{"compound": "BrGdS", "space_group": "P21/c", "method": "r2SCAN+rVV10", "quadrupole coupling size (S) [MHz]": 2.12, "highest NQR line (S) [MHz]": 1.19, "field gradient Vzz (Br) [×10²¹ V/m²]": -11.3, "field gradient's asymmetry (Br)": 0.83, "quadrupole coupling size (Br) [MHz]": 84.6, "highest NQR line (Br) [MHz]": 46.9}
{"compound": "AcBa2O6Sb", "space_group": "R-3", "method": "DFT (r2SCAN)", "quadrupole coupling size (O) [MHz]": 3.84, "highest NQR line (O) [MHz]": 1.14}
{"compound": "ClPSe2Sr4", "space_group": "I4/mmm", "method": "r2SCAN+rVV10", "quadrupole coupling size (Cl) [MHz]": 0.320, "highest NQR line (Cl) [MHz]": 0.160}
{"compound": "B4CrMg", "space_group": "P6/mmm", "method": "DFT (r2SCAN)", "quadrupole coupling size (Cr) [MHz]": 7.37, "highest NQR line (Cr) [MHz]": 3.76, "field gradient Vzz (B) [×10²¹ V/m²]": 0.96, "field gradient's asymmetry (B)": 0.13, "quadrupole coupling size (B) [MHz]": 0.940, "highest NQR line (B) [MHz]": 0.472}
{"compound": "Cl6GaTlZr", "space_group": "P-31c", "method": "r2SCAN+rVV10", "quadrupole coupling size (Cl) [MHz]": 9.63, "highest NQR line (Cl) [MHz]": 5.49}
{"compound": "Ba3GeIn", "space_group": "C2/m", "method": "DFT (r2SCAN)", "quadrupole coupling size (Ge) [MHz]": 30.5, "highest NQR line (Ge) [MHz]": 5.08}
{"compound": "AsB2Pd8", "space_group": "C2/m", "method": "DFT (r2SCAN)", "quadrupole coupling size (As) [MHz]": 24.2, "highest NQR line (As) [MHz]": 12.5}
{"compound": "AsBrEuO2", "space_group": "P21/m", "method": "DFT (r2SCAN)", "quadrupole coupling size (As) [MHz]": 213, "highest NQR line (As) [MHz]": 120, "field gradient Vzz (Br) [×10²¹ V/m²]": 4.29, "field gradient's asymmetry (Br)": 0.81, "quadrupole coupling size (Br) [MHz]": 32.0, "highest NQR line (Br) [MHz]": 17.7}
{"compound": "Pd4Sn2Sr", "space_group": "I4/mcm", "method": "DFT (r2SCAN)", "quadrupole coupling size (Pd) [MHz]": 88.0, "highest NQR line (Pd) [MHz]": 23.4, "field gradient Vzz (Sn) [×10²¹ V/m²]": 8.66, "field gradient's asymmetry (Sn)": 0.88}
{"compound": "Ga2NiV", "space_group": "P4/mmm", "method": "DFT (r2SCAN)", "quadrupole coupling size (Ni) [MHz]": 10.9, "highest NQR line (Ni) [MHz]": 5.46, "field gradient Vzz (Ga) [×10²¹ V/m²]": -4.94, "field gradient's asymmetry (Ga)": 0.00, "quadrupole coupling size (Ga) [MHz]": 20.4, "highest NQR line (Ga) [MHz]": 10.2}
{"compound": "C2Ta2Zr", "space_group": "Immm", "method": "DFT (r2SCAN)", "quadrupole coupling size (Ta) [MHz]": 2415, "highest NQR line (Ta) [MHz]": 509, "field gradient Vzz (C) [×10²¹ V/m²]": -0.75, "field gradient's asymmetry (C)": 0.05}
{"compound": "GeMg2Sr", "space_group": "P4/nmm", "method": "DFT (r2SCAN)", "quadrupole coupling size (Ge) [MHz]": 33.7, "highest NQR line (Ge) [MHz]": 5.62}
{"compound": "CoO6PtSr2", "space_group": "P-1", "method": "r2SCAN+U", "quadrupole coupling size (Co) [MHz]": 149, "highest NQR line (Co) [MHz]": 31.8}
{"compound": "Na3Pd3Cd2", "space_group": "P-62m", "method": "DFT (r2SCAN)", "quadrupole coupling size (Pd) [MHz]": 119, "highest NQR line (Pd) [MHz]": 34.1, "field gradient Vzz (Cd) [×10²¹ V/m²]": 1.43, "field gradient's asymmetry (Cd)": 0.00}
{"compound": "Cl2CrFGa", "space_group": "P4/mmm", "method": "r2SCAN+U", "quadrupole coupling size (Cr) [MHz]": 22.1, "highest NQR line (Cr) [MHz]": 11.1, "field gradient Vzz (Cl) [×10²¹ V/m²]": 6.35, "field gradient's asymmetry (Cl)": 0.64, "quadrupole coupling size (Cl) [MHz]": 12.5, "highest NQR line (Cl) [MHz]": 6.69}
{"compound": "BaBiRh2Sb", "space_group": "P21/m", "method": "DFT (r2SCAN)", "quadrupole coupling size (Bi) [MHz]": 427, "highest NQR line (Bi) [MHz]": 71.2, "field gradient Vzz (Sb) [×10²¹ V/m²]": 8.40, "field gradient's asymmetry (Sb)": 0.71, "quadrupole coupling size (Sb) [MHz]": 110, "highest NQR line (Sb) [MHz]": 30.6}